Calculated properties

[PBE] GaGe2Si (space group P-1) (remark: doubtful: it includes the strain energy of another functional's geometry): energy difference ΔE with respect to the P2 ordered configuration = -7.954 meV/atom